Computed values

With DFT (r2SCAN), we obtain for the inversion domain boundary described by Holt's model, with (10-10) boundary plane, in boron nitride (BN) (P63mc) (image separation of 31 Å) (remark: not checked against measurements) a computed band gap of the perfect crystal of 5.735 eV.